Computed values

binary-encounter-Bethe (BEB) theory on G0W0 levels//ωB97X-D3(BJ) predicts that gaseous BMe3(PMe3) (name: trimethyl(trimethylphosphine)boron) (remark: not checked against measurements) has an electron-impact total ionization cross section (TICS) at 10 eV of 0.213 Å², an electron-impact total ionization cross section (TICS) at 12 eV of 1.15 Å², an electron-impact total ionization cross section (TICS) at 15 eV of 3.91 Å², an electron-impact total ionization cross section (TICS) at 20 eV of 10.1 Å², an electron-impact total ionization cross section (TICS) at 30 eV of 18.8 Å² and an electron-impact total ionization cross section (TICS) at 50 eV of 25.2 Å².
r²SCAN+rVV10 predicts that a W_Ga center in ordered Ga0.5Al0.5Sb [P-4m2, no. 115] (ordered alloy) (remark: this charge state isn't settled) has a shortest W–Sb bond length, q = 0 of 2.64 angstrom and a distance of the W atom from the lattice site, charge 0 of 0.01 angstrom.
r2SCAN meta-GGA gives AlAs (F-43m) with Si on 6.25% of the Al sites (1.4×10²¹ cm⁻³) (periodic array of neutral dopants, at the undoped r2SCAN lattice, no spin-orbit coupling) (remark: not checked against measurements; the Fermi level is uncertain) an EF − E_CBM of 0.403 eV.
RPBE//rev-vdW-DF2 gives the reaction SiH4* → SiH3* + H* on Si-terminated IrSi(011) (axes b < a < c) precovered with 4.4 PF3 per nm² (A = 1.57 nm²) (remark: the saddle is mainly another motion than the bond's breaking) an apparent activation energy relative to the gas-phase reactant of 0.73 eV.
RPBE on r²SCAN geometries predicts that an Ir_Hf center in hafnium carbide [Fm-3m, no. 225] (remark: not checked against measurements) has an Ir impurity formation energy, referenced to bulk Ir and bulk Hf of 4.38 eV.
r²SCAN+rVV10 gives beryllium and tin co-doped zinc blende GaN, 12.5 at.% Be and 12.5 at.% Sn on the cation sublattice (stress-free, Ga36Be6Sn6N48 SQS supercell, one configuration) (remark: not checked against measurements) an energy difference from the wurtzite phase, E − E_wurtzite of -14.8 meV per formula unit.
G0W0@ωB97X-D3(BJ)//ωB97X-D3(BJ) predicts that gaseous GeEtCl3 (name: trichloro(ethyl)germane) has an EB of occupied level 1 (numbered from the HOMO, degenerate levels grouped) of 11.3 eV, an EB of occupied level 2 (numbered from the HOMO, degenerate levels grouped) of 11.9 eV, an EB of occupied level 3 (numbered from the HOMO, degenerate levels grouped) of 12.4 eV, an EB of occupied level 4 (numbered from the HOMO, degenerate levels grouped) of 13.3 eV, an EB of occupied level 5 (numbered from the HOMO, degenerate levels grouped) of 13.5 eV and an EB of occupied level 6 (numbered from the HOMO, degenerate levels grouped) of 13.8 eV.
ωB97M-V/SMD//B3LYP-D4 with no outer waters gives aqueous [Ga(C2H3O2)3(H2O)3] (octahedral, singlet, ligand bound by 3 carboxyl O; ligand, in any protonation state: acetate) an IAO charge on Ga of 1.29 e, a mean intrinsic atomic orbital charge per acetate ligand of -0.55 e, an average IAO charge per water ligand of 0.12 e and an intrinsic atomic orbital (IAO) charge of the most positive hydrogen of 0.432 e.
r2SCAN meta-GGA gives CdTe [F-43m] (in shear on (001) along [100], other stresses relaxed) a stiffness of the softest long-wavelength acoustic mode at a shear strain of 25.8% of 1.2 GPa.
rev-vdW-DF2 gives one silver atom incorporated on the silicon sublattice of TiSi at 0.7 Å below the Si/Ti-terminated (210) face (b < c < a setting) an Ag z-coordinate relative to the top atoms of the clean slab (positive towards vacuum) of -0.59 angstrom, a displacement Δr of Ag from its nominal lattice site of 0.09 angstrom, a nearest Ag–Si separation of 2.46 angstrom, a nearest Ag–Ti separation of 2.58 angstrom, a net Bader charge of Ag of -1.12 e and a Δr_max (host atoms) of 0.11 angstrom.
PBEsol on HSE06 geometries predicts that the F_N-Mg_Ga complex in wurtzite gallium nitride [P63mc, no. 186] (charge 0, spin 1/2, about C1 symmetry, nucleus: N with 4 Ga at 1.94 to 1.96 Å, 1.96 Å from the atom with the most spin) (remark: this charge is never the stable one) has a ¹⁴N isotropic hyperfine coupling constant of 25.1 MHz, an axial part b of the ¹⁴N hyperfine interaction (A∥ = a_iso + 2b) of 2.71 MHz, a ¹⁴N nuclear quadrupole coupling constant of -0.12 MHz and a Voronoi atomic spin population ρ of 0.062 electrons.
r2SCAN meta-GGA gives a Hf_Ru center in ruthenium aluminide [Pm-3m, no. 221] (Δμi ≤ 0 and vacancy E_f ≥ 0 as the only bounds on the rich limits, no limits from other compounds) (remark: not checked against measurements) a dissolution energy of Hf from bulk Hf (Ru-rich) of 0.24 eV and a dissolution energy of Hf from bulk Hf (Al-rich) of -1.18 eV.